At the rev-vdW-DF2 level, the SiBr2 adsorbate on Mo(111) (remark: this method missed its lab check) shows a binding energy to the surface (negative if bound) of -3.71 eV and a formation energy referenced to gas-phase HBr, SiH4 and H2 of -3.93 eV.